Computed values

At the HSE06 level, a C vacancy near the SiO2/SiC (4H) interface on the polar faces, structure model 3 (3.8 Å into the 4H-SiC from interface 1, the Si face, (0001), of 4H-SiC against SiO2, at a site bonded to 4 Si) (remark: one site in one model) shows a net spin moment (charge state 0) of 0.00 μB and a shortest distance across the vacancy, Si-Si (charge state 0) of 2.66 Å.